DFT results

compound, case, method, remark, ground-state Bader charge of O [e], "final-state Bader charge of O, including the core-hole charge [e]"
"amorphous SiO2 after drying, with 1.4 free OH/nm² and exposed, strained Si centers", "surface O atom (bonded to Si, and to Si of the adsorbate; 0.8 Å below the adsorbate-free surface's top heavy atom) beside reacted Si2Cl6 (split into Cl5Si2 (on O) and Cl (on Si)), at a coverage of 0.69/nm²", r2SCAN on r2SCAN+rVV10 geometries, "one small patch, and a learned potential made the glass; the surface is metastable, as it has a lower form; other products may be lower", -1.61, -0.92